Calculated properties

Rh$_2$AgSi [P4/mmm], Al substituting for Si (Al$_\text{Si}$), sublattice concentration 1/8 by SOGGA11 → density of states within about 0.4 eV of the Fermi level 0.515 states/eV per atom
Sr$_3$HfRu$_2$O$_9$ [P-3m1] by SCAN+rVV10 → magnetic moment 0.27 μB/atom
Ti3In3Al2 [P-62m], (10-10) surface, 12.8 Å film by PBEsol → surface energy 1.47 J/m2
wurtz-stannite Li$_2$CdGeO$_4$, Hg substituting for Cd (Hg$_\text{Cd}$), sublattice concentration 1/4 by LAK → onset of strong absorption (10 per μm) 3.750 eV, reflectance at 589 nm 9.447 %, refractive index at 589 nm 1.887, extinction coefficient at 589 nm 0.000, refractive index at 193 nm 1.737, extinction coefficient at 193 nm 0.516
Mn$_2$AgAl$_3$ [P4/mmm] by PET-OMat-S (machine-learned potential) → bulk modulus 119 GPa
BaZrO$_3$ [I4/mcm], Ir substituting for Zr (Ir$_\text{Zr}$), sublattice concentration 1/6 by r²SCAN+rVV10 → net spin moment of the cell 1 μB, largest spin moment on one atom 0.533 μB
Sr4Cu4BiSb3 [Imm2] by PBEsol → formation energy -0.66 eV/atom
CoPt2Cu2 [R3m], (11-20) surface, 8.0 Å film by r2SCAN → surface energy 1.97 J/m2
Sc$_4$Ru$_2$PdGa [R-3m], (11-20)-oriented surface, 9.1 Å thick layer by PBEsol → surface energy 1.62 J/m2
tetragonal Sr$_2$FeReO$_6$, (100)-oriented surface, 8.3 Å thick layer by r2SCAN (remark: doubtful) → surface energy 1.27 J/m2
Hf$_2$Ti$_2$Se$_7$Te, ultrathin sheet by vdW-DF3-opt2 → density of states within about 0.4 eV of the Fermi level 0.342 states/eV per atom
2H β-GaSe, Be substituting for Ga (Be$_\text{Ga}$), sublattice concentration 1/16 by r²SCAN+D3(BJ) → substitution energy 0.79 eV
YRhF6 [R-3], Pb substituting for Rh, 1 in 4 by r2SCAN → theoretical widest gap near the Fermi level 1.758 eV, theoretical gap between filled and empty levels 0.254 eV
Sr$_5$Se$_4$Te [I4/m], (100)-oriented surface, 14.9 Å thick layer by GAM → theoretical band gap 2.05 eV
VSnS$_4$ [P2$_1$/c], (001)-oriented surface, 9.3 Å thick layer by vdW-DF-cx → magnetic moment 0.14 μB/atom
MnBi2GeS6 [R3], neutral Bi vacancy (site 1 of 2), 30-atom cell, from the pure elements by r²SCAN+rVV10 (remark: not the ground state; doubtful: it includes the strain energy of another functional's geometry) → formation energy 1.95 eV
Sm$_2$CN$_2$O$_2$ [P-3m1] by HSE06 (remark: doubtful) → theoretical band gap 3.40 eV
Ag$_2$TlAlS$_4$ [I-4], Pb substituting for Ag (Pb$_\text{Ag}$) (site 1 of 2), sublattice concentration 1/8 by SG4 → theoretical widest gap near the Fermi level 0.564 eV, theoretical gap between filled and empty levels 0.000 eV
Ag$_2$GeSbS$_4$ [Pmn2$_1$], (010)-oriented surface, 12.0 Å thick layer by HSE06 (remark: doubtful) → work function 4.71 eV
Zr$_3$Mn$_2$Zn [P4/mmm] by PBEsol → volume 16.4 Å³/atom
Zr$_4$PtGa$_3$ [Pmm2], Au substituting for Pt (Au$_\text{Pt}$), sublattice concentration 1/4 by SevenNet-l3i5 (machine-learned potential) → substitution energy 0.99 eV
MgSc$_2$HfN$_4$ [P2/m], neutral Hf-site vacancy (V$_\text{Hf}$), relative to the pure elements, supercell of 32 atoms by r2SCAN → formation energy 11.78 eV
Nb4Rh4AsP3 [Pm] by PET-MAD-S 1.6 (machine-learned potential) → transverse speed of sound in a polycrystal 2.685 km/s, elastic Debye temperature 368.2 K
FeAl$_3$ [P4$_2$/mnm], (001)-oriented surface, 9.4 Å thick layer by WC (remark: doubtful: it includes the strain energy of another functional's geometry) → surface energy 2.31 J/m2
TaVSn2Se8 [P-1] by r²SCAN+D3(BJ) (remark: doubtful: the average over energy may be far from the value at the Fermi level itself, and can even change the other way) → density of states within about 0.4 eV of the Fermi level 0.364 states/eV per atom
CdSnZnO3 [P21/m] by LDA (remark: doubtful) → hole mass (harmonic mean over directions) 0.930 m_e
InGeS$_3$, ultrathin sheet by r2SCAN → electron affinity 4.74 eV
SrBiF$_5$ [C2/c] by HSE06 → theoretical smallest direct gap 6.011 eV
Ti$_5$Se$_4$ [I4/m], Sr substituting for Ti (Sr$_\text{Ti}$) (12-fold site), sublattice concentration 1/15 by LDA (remark: doubtful: it includes the strain energy of another functional's geometry) → substitution energy 3.69 eV
ZrCo$_2$Zn [Fm-3m], neutral Co antisite on the Zr site (Co$_\text{Zr}$), relative to the pure elements, supercell of 32 atoms by r2SCAN → formation energy 1.42 eV
Ba$_3$SrNb$_2$O$_9$ [P-3m1], Sc substituting for Ba (Sc$_\text{Ba}$) (12-fold site), sublattice concentration 1/9 by PET-OMat-S (machine-learned potential) (remark: doubtful: the cell's symmetry or starting geometry may have kept it from a lower structure) → substitution energy 1.41 eV
Sc$_6$ZnSe$_5$ [C2/m], (010)-oriented surface, 17.2 Å thick layer by r2SCAN → density of states within about 0.2 eV of the Fermi level 0.424 states/eV per atom